La₄CuZn (space group No. 123); BEEF-vdW; average volume per atom: 30 A^3/atom
TiNbGe (space group No. 139); PET-OMat-S (machine-learned potential); average volume per atom: 17 A^3/atom